Simulation summary

An In atom (neighbours O at 2.11, 2.12, 2.13 and 2.26 Å; nearest metal In at 3.05 Å; 2.15 Å from the defect) with the most spin in its sphere at an O vacancy (charge +1; the missing O was bonded to 2 In and 1 Ga; nearest metals In at 1.9 Å, In at 2.2 Å, Ga at 2.9 Å, Ga at 3.2 Å and Zn at 3.2 Å) in low-density amorphous structure of InGaZnO4 at 5.53 grams per cubic centimetre was studied in DFT (r2SCAN) (remark: a learned potential made the glass; this form is never the stable one in HSE06), where its net s spin on the atom (in its PAW sphere) equals 0.082 electrons, its net p spin on the atom (in its PAW sphere) equals 0.060 electrons and its net d spin on the atom (in its PAW sphere) equals 0.009 electrons.